Calculated properties

LDA predicts that GeC7 (space group Cm) has a harmonic average of the effective mass of holes over crystal directions of 0.567 m_e and a mixing enthalpy (reference states: Ge and C, both in space group P63/mmc) of 693.1 meV/atom.

HSE06 gives AlGaBi$_2$O$_8$ (space group #71) a harmonic average of the effective mass of holes over crystal directions of 1.357 m_e and an alloy formation enthalpy from the Cmmm parent compounds GaBiO$_4$ and AlBiO$_4$ of 1.649 meV/atom.

r2SCAN gives BaSr3Mg2S4Br4 (space group Amm2) (remark: doubtful) a harmonic average of the effective mass of holes over crystal directions of 0.770 m_e.

rev-vdW-DF2 predicts that Sr$_5$Pb$_3$O$_8$ (space group #44) has a harmonic average of the effective mass of holes over crystal directions of 0.299 m_e.